OH-terminated amorphous HfO₂ (6.7 OH nm⁻²), Cl atom (bonded to Sn; accepting an H bond from O; one of 3 alike) of intact adsorbed SnCl4, adsorbate coverage of 0.84 per nm² / r2SCAN ΔSCF on r2SCAN+rVV10 geometries (remark: not checked against measurements; one small patch, and a learned potential made the glass) / ΔBE(Cl 2p3/2) vs. Cl bonded to Sn in SnCl₄(g) -3.11 eV / initial-state contribution to the chlorine 2p3/2 chemical shift from chlorine bonded to tin in SnCl₄ vapour -2.02 eV / final-state effect on the Cl 2p3/2 core-electron binding energy shift from Cl bonded to Sn in gaseous SnCl₄ -1.09 eV
zincblende indium(III) phosphide, Va(In)–O(P) center, charge -1, spin 1/2, about Cs symmetry, nucleus: O with 3 In at 2.18 Å, part of the defect, 4.82 Å from the atom with the most spin / PBEsol on HSE06 geometries / isotropic ¹⁷O hyperfine constant A_iso 0.45 MHz / anisotropic ¹⁷O hyperfine coupling constant b (A∥ = a + 2b) -0.14 MHz / e²qQ/h for ¹⁷O 6.88 MHz / Voronoi atomic spin population ρ 0.001 electrons
intermediate in the aqueous cleavage of the Si-N bond of Si(OH)₃-NHSiH₃ (a cluster model of silicon nitride) by HF, no further explicit waters, etchant at 1 mol/L, associative path; at this point: adduct / ωB97M-V/SMD//B3LYP-D4 / WBI(Si–N_leaving) 0.40 / IAO partial charge of the central Si 1.91 e / IAO-derived partial atomic charge on the N being displaced -0.94 e / Wiberg bond index of the newly formed Si–F bond 0.52
short-circuited Ru(0001)/Pca2_1-HfO₂(111)/Ru(0001) heterostructure, 6 cation planes thick, hcp Ru strained to fit the film, abrupt single-domain model, polarization counted from cubic fluorite, with 1/2 O removed and 1/2 N added for each outermost cation at its top interface, polarized away from the top interface / PBEsol on r2SCAN+rVV10 geometries (remark: not checked against measurements) / electric field in the film perpendicular to the interfaces (positive in the polarisation direction) 1.9 MV/cm
a free-standing (001) film of 6 cation layers cut from antipolar orthorhombic (Pbca) ZrO2, indexed on a 10.1 × 5.3 × 5.1 Å cell, bare, doped with 2 Y for Zr and 1 O vacancy per 53 Å² cell, dopants in the outermost cation layer / r2SCAN+rVV10 (remark: not checked against measurements; includes a lasting rearrangement of the host) / mean Δ bond vector, doped vs undoped, in cation layer 1 from the dopant-side face 0.74 Å / mean Δ bond vector, doped vs undoped, in cation layer 2 from the dopant-side face 0.34 Å / mean Δ bond vector, doped vs undoped, in cation layer 3 from the dopant-side face 0.14 Å / mean Δ bond vector, doped vs undoped, in cation layer 4 from the dopant-side face 0.03 Å / mean Δ bond vector, doped vs undoped, in cation layer 5 from the dopant-side face 0.02 Å / mean Δ bond vector, doped vs undoped, in cation layer 6 from the dopant-side face 0.01 Å
gaseous GaH2(PH3), name: dihydrido(phosphine)gallium / binary-encounter-Bethe (BEB) theory on G0W0 levels//ωB97X-D3(BJ) (remark: not checked against measurements) / 8 eV total electron ionisation (EI) cross-section 0.321 Å² / 10 eV total electron ionisation (EI) cross-section 0.787 Å² / 12 eV total electron ionisation (EI) cross-section 1.48 Å² / 15 eV total electron ionisation (EI) cross-section 2.69 Å² / 20 eV total electron ionisation (EI) cross-section 5.01 Å² / 30 eV total electron ionisation (EI) cross-section 7.79 Å²
amorphous In-Ga-Zn oxide (In:Ga:Zn = 2:1:2), O atom (bonded to 2 In and 1 Zn; 2.79 Å from the defect) at an O vacancy holding one H (charge +1; as H on metal; the missing O was bonded to 1 In, 1 Ga and 1 Zn; nearest metals Ga at 1.7 Å, In at 2.3 Å, Zn at 2.4 Å, In at 3.3 Å and Zn at 3.3 Å) / HSE06 on r2SCAN geometries (remark: such values missed their lab check; a learned potential made the glass) / ¹⁷O quadrupolar coupling constant C_Q 5.74 MHz
gaseous La(NH2)(NMe2)2, name: amidobis(dimethylamido)lanthanum / binary-encounter-Bethe (BEB) theory on Hartree-Fock orbitals with an ωB97M-V threshold (remark: not checked against measurements) / kiz (Maxwellian, Te = 2 eV) 1.2e-15 m³/s / kiz (Maxwellian, Te = 3 eV) 7.2e-15 m³/s / kiz (Maxwellian, Te = 5 eV) 3.8e-14 m³/s / kiz (Maxwellian, Te = 10 eV) 1.8e-13 m³/s
gaseous Zr(OiPr), name: isopropoxozirconium / G0W0@ωB97X-D3(BJ)//ωB97X-D3(BJ) (remark: not checked against measurements) / IE of occupied level 13, numbered from the top with degenerate levels merged 24.7 eV / IE of occupied level 14, numbered from the top with degenerate levels merged 30.2 eV / IE of occupied level 15, numbered from the top with degenerate levels merged 36.4 eV / IE of occupied level 16, numbered from the top with degenerate levels merged 37.7 eV
O vacancy near the a-SiO₂/monolayer-MoS₂ interface, within a-SiO₂, 4.1 Å beyond interface 1, first shell of 2 Si / HSE06+D3(BJ) (remark: one site in one model) / M_tot (spin) for charge state +1 1 μB / nearest Si–Si spacing across the vacancy for q = +1 3.89 Å / largest Hirshfeld atomic magnetic moment, on Si, in charge state +1 0.67 μB
non-crystalline In–Ga–Zn oxide with [In]:[Ga]:[Zn] = 3:2:1, O atom (bonded to 2 In and 1 Ga; to 2 In and 2 Ga without the defect; 3.67 Å from the defect) at interstitial H (charge +1; as a hydroxyl; nearest metals Ga at 2.3 Å, Zn at 2.5 Å, Ga at 2.7 Å, In at 2.7 Å and Ga at 3.0 Å) / LAK on r2SCAN geometries (remark: such values missed their lab check; a learned potential made the glass) / ¹⁷O quadrupolar coupling constant C_Q 4.11 MHz
one cesium atom on free-standing monolayer 1H-WS₂ with oxygen in place of one sulfur of the upper face, adatom arriving from the upper side, at its relaxed position / r2SCAN+rVV10 (remark: this method missed its lab check) / signed height from the midplane of the layer, positive above 3.85 Å
F-covered monoclinic HfO₂(1̄11), 18.3 F atoms/nm², reaction Hf* + 4 F* + 3 CH3SH(g) → Hf vacancy + HfF(SCH3)3(g) + 3 HF(g) at a top Hf atom (originally bonded to 6 F; already out on the surface, 6.3 Å from its lattice site), rebuilt surface structure, A_cell = 1.31 nm² / rev-vdW-DF2//r2SCAN+rVV10 (remark: r2SCAN+rVV10 missed its lab check on which materials etch; the surface has many rebuilt forms, and lower ones may exist; the surface is metastable, as it has a lower form) / overall reaction energy per atom removed 4.72 eV
Al on Hf's site near the interface of amorphous HfO2 on amorphous Al2O3, 2.2 Å into the amorphous HfO2 from interface 2, at a site bonded to 6 O / DFT-HSE06 (remark: one site in one model; this method missed its lab check) / A_iso(17O) of the atom with the highest spin population, q = 0 -51.2 MHz
4H-SiC (space group P63mc), Si on C's site next to a vacancy of C, on the hexagonal site of C and the quasi-cubic site of C, net spin 1 μB at charge +1 and 0 μB at charge 0, in a metastable form at charge +1 / DD-r2SCAN (remark: such values missed their lab check) / reorganization energy in charge state +1, from the optimized geometry of charge state 0 0.59 eV / Huang–Rhys factor S for relaxation in charge state +1 from the geometry of charge state 0 15 / ħΩ (charge +1, +1/0 configuration coordinate) 36 meV / reorganization energy in charge state 0, from the optimized geometry of charge state +1 0.59 eV / Huang–Rhys factor S for relaxation in charge state 0 from the geometry of charge state +1 14 / ħΩ (charge 0, +1/0 configuration coordinate) 38 meV
2H-MoS₂ (P63/mmc) doped on the S site to Cl/(Cl + S) = 6.25% (2.3×10²¹ cm⁻³), bulk layered crystal, periodic neutral dopants, undoped r2SCAN+rVV10 lattice, site symmetry 3m, no SOC / r2SCAN on r2SCAN+rVV10 geometries (remark: not checked against measurements; another form is close in energy, and other methods may prefer it; its carriers are neither clearly free nor bound) / doping-induced valence band edge shift (aligned at the host cores) -0.057 eV / Bloch character retained by the valence band edge 97 % / Cl-projected weight of the valence-band edge 0.5 % / minority-minus-majority spin splitting of the valence band maximum (VBM) 0.046 eV / shift of the conduction band minimum on doping, referenced to the host atomic cores -0.144 eV / retained spectral weight at the conduction band minimum (CBM) 87 %
Si–O bond scission in aqueous Si(OSiH₃)(OH)F-OSiH₃, a molecular model of SiO₂, by H2O with the aid of H₃PO₄, 3 added explicit waters, c(etchant) = 1 mol/L, along the associative path / ωB97M-V/SMD//B3LYP-D4 (remark: this method missed its lab check) / Gibbs free energy of TS3 (H transfer) relative to the separated reactants at 25 °C 55.8 kJ/mol
EtSH adsorbed on hydroxylated monoclinic ZrO2(-111), with 2.3 terminal OH, 2.3 bridging OH and 2.3 H2O per nm², coverage 0.75 per nm², intact / r2SCAN+rVV10 (remark: not checked against measurements) / binding energy to the surface (negative if bound) -0.97 eV
cleavage of Si₃H₈* into SiH₃SiH₂SiH₂* and H* on CsCl-structured RuSi(110) with Ru/Si termination and 14.4 preadsorbed Si per nm², slab area 0.97 × 10⁻¹⁴ cm² per cell / r2SCAN+rVV10//rev-vdW-DF2 (remark: the same calculation in rev-vdW-DF2 missed its lab check on clean surfaces' barriers; the clean surface was searched harder than the layer; it binds differently on the clean surface) / transition-state destabilisation relative to the clean surface, both energies referenced to the gas (positive = less stable) 3.72 eV
β-silicon nitride, Ti(Si)–C(Si) center, charge -1, spin 1/2, about Cs symmetry, nucleus: N with 2 Si at 1.67 to 1.68 Å and 1 Ti at 1.93 Å, 1.93 Å from the atom with the most spin, mean of 2 alike / DFT-HSE06 / isotropic hyperfine parameter A_iso of ¹⁴N -3.78 MHz / dipolar hyperfine coupling T of ¹⁴N (A∥ = A_iso + 2T) -0.53 MHz / CQ(¹⁴N) 1.37 MHz / quadrupole asymmetry parameter 0.15 / Voronoi atomic spin population ρ 0.006 electrons / integrated s spin density inside the atomic PAW sphere -0.001 electrons
loss of one O atom from adsorbed MoO₂Br₂ to the Mo(321) surface, leaving MoOBr₂* and O*, at a boron precoverage of 16.2 atoms per nm², slab area 1.11 × 10⁻¹⁴ cm² per cell / r2SCAN+rVV10//rev-vdW-DF2 (remark: the same calculation in rev-vdW-DF2 missed its lab check on clean surfaces' barriers; it may split as it lands; the barrier may be too high, as the path starts above the reactants' lowest state; the surface itself rearranges; the layer rearranges into a higher form than its reference, and a lower one may exist; the search may have missed a lower arrangement of the layer; a lower path, on which other bonds change too, may exist; further bonds break past the saddle) / barrier height from the adsorbed reactant to the transition state 0.87 eV
Si(100)-(2×1), with one H on each dimer atom, band of the bend of SiH bonded to three Si (4 modes per cell) at the reacting site after the step Si-H* + Si(nPr)Cl3 → Si-Si(nPr)Cl2* + HCl, 1.2 nm² cell / DFT-PBEsol (remark: not checked against measurements; the product may have lower forms) / infrared intensity I⊥ (per cell, field perpendicular to the surface plane) 0.1 km/mol
aluminum nitride (AlN) (space group P6₃mc), periodically ordered alloy containing 1 Y_Al per 4 Al lattice sites, wurtzite, charge-neutral Al₃YN₄ cell, space group P3m1, Y occupying entire (0001) planes, (101̄0)[1̄21̄0] shear with all other stress components relaxed / DFT-r2SCAN (remark: the cell distorts with no load, and only one orientation of that was followed; a plane has slipped, so the cell is no longer wurtzite) / Al-N bond length (most elongated bond of this type) under a shear strain of 17.5% 2.054 Å / Al-N bond length (most elongated bond of this type) under a shear strain of 21% 2.061 Å / Al-N bond length (most elongated bond of this type) under a shear strain of 24.5% 2.061 Å
Hf(MeCp)2Me(OMe) adsorbed on bare Ru(0001), coverage 0.63 per nm², intact / vdW-DF2 (remark: partly dissociated, with a bond stretched by over 18%; at best metastable, as a reacted form is lower in r2SCAN+rVV10) / shortest adsorbate–surface Hf–Ru distance 2.81 Å
magnesia (MgO) (space group Fm3̄m), Na(Mg)–Na(Mg) center, charge -1, spin 1/2, about C2v symmetry, nucleus: Na with 6 O at 2.21 to 2.30 Å, part of the defect, 2.3 Å from the atom with the most spin, mean of 2 alike / DD-PBE0 on HSE06 geometries (remark: HSE06, which gave the structure, may spread the hole too far; the isotropic part lacks core polarization) / isotropic part of the sodium-23 hyperfine tensor -6.27 MHz / anisotropic HFCC b for Na-23 (A_parallel = a + 2b) 3.28 MHz
Ag_Ni in a-Ni₆₀Nb₄₀, mean of the per-site values / PBEsol on r2SCAN geometries (remark: not checked against measurements; a learned potential made the glass; only 1 site gave a value; sites were chosen for an easy hop of the host's atom) / energy gained on bringing a Ni vacancy from far away to a neighbouring site 0.24 eV / Em into a neighbouring V_Ni 0.11 eV
tetragonal strontium titanium oxide, Cd(Ti) center, charge -1, spin 1/2, about C1 symmetry, nucleus: Sr with 11 O at 2.45 to 2.96 Å, 2.81 Å from the atom with the most spin / DD-PBE0 on HSE06 geometries (remark: this charge is never the stable one; some of the distortion may be the host's own; the isotropic part lacks core polarization) / isotropic HFC of ⁸⁷Sr 3.34 MHz / dipolar hyperfine coupling constant T of ⁸⁷Sr (A∥ = a_iso + 2T) -0.16 MHz
anatase TiO2 with 1 Nd for Ti and 1 F for O in 16 formula units, lowest arrangement found, stress-free, space group P1, the ideal anatase cell's axes a ≤ b / PBEsol on r2SCAN+rVV10 geometries (remark: not checked against measurements) / mean O Born charge Z* parallel to a -3.03 e / average Born dynamical charge of O along b -3.19 e / mean Z*cc(O) -2.81 e / mean F Born charge Z* parallel to a -3.57 e / average Born dynamical charge of F along b -0.90 e / mean Z*cc(F) -0.88 e
Pd(111) with subsurface interstitial H, most favorable subsurface site in the 2.15–4.3 Å depth range for the most weakly adsorbed atom at a coverage of 10.1 H atoms per nm² (6 per supercell), the rest left on the surface / rev-vdW-DF2 / H height above the topmost atoms of the clean surface -3.30 Å / nearest-neighbor H–Pd distance 1.93 Å / distance d_H–H to the nearest neighbouring H of the overlayer 4.50 Å / Bader charge on H -0.01 e
near-interface O vacancy in a-SiO₂/β-Ga₂O₃(2̄01), 2.9 Å into β-Ga₂O₃ from interface 1, site bonded to 4 Ga / DFT-HSE06 (remark: one site in one model; a metastable level; not converged with the cell's size; this method missed its lab check) / Fermi-level position of the +2/+1 charge-state crossover above the β-Ga₂O₃ VBM 3.48 eV / transition level below conduction band of β-Ga2O3 (+2/+1) 0.71 eV / (+2/+1) charge transition level above the a-SiO₂ VBM 4.32 eV / CTL (+2/+1) depth below the a-SiO₂ CBM 3.15 eV / Fermi-level position of the -1/-2 charge-state crossover above the β-Ga₂O₃ VBM 3.20 eV / transition level below conduction band of β-Ga2O3 (-1/-2) 0.99 eV
α-cristobalite SiO₂(101) surface with 4.9 single silanol groups/nm², reaction O-SiH2(NHtBu)* + MeOH → O-SiH2(OMe)* + tBuNH2 (co-reactant's ligand exchange; following O-H* + SiH2(NHtBu)2 → O-SiH2(NHtBu)* + tBuNH2; the grafted Si is bonded to one O of the surface), simulation box cross-sectional area: 1.63 nm2 / HSE06-D3(BJ)//r2SCAN+rVV10 (remark: r2SCAN+rVV10 missed its lab check on barriers; a higher saddle may lie on the way; the by-product is still bonded; the saddle covers only part of the step) / reverse barrier height measured from the adsorbed product state 0.18 eV
surface reaction HCOOH* → HCO* + OH* on Rh(111) precovered with 1.3 (Cp)/nm², slab area 1.57 × 10⁻¹⁴ cm² per cell / harmonic transition-state theory on r2SCAN+rVV10//rev-vdW-DF2 (remark: the same calculation in rev-vdW-DF2 missed its lab check on clean surfaces' barriers; the slab's lower magnetic state isn't used) / log₁₀ of the forward rate constant kf (s⁻¹) at 200 °C 10.0 / log₁₀ of the forward rate constant kf (s⁻¹) at 300 °C 10.3 / log₁₀ of the forward rate constant kf (s⁻¹) at 400 °C 10.5 / base-10 logarithm of the per-site reverse rate constant in s⁻¹ at 300 °C and unit coverages 7.8